Simulation summary

CaB2GeO6 in R-3 | HSE06 hybrid DFT | calculated smallest direct gap 6.976 eV
Zr6PdSb in Pm-3 | HSE06 hybrid DFT | DOS near E_F (about ±0.2 eV) 0.624 states/eV per atom
YHTeSe in Pm | DFT-LDA | electron effective mass 0.45 m₀
YAgGe in P63mc | HSE06 hybrid DFT | formation energy -0.70 eV per atom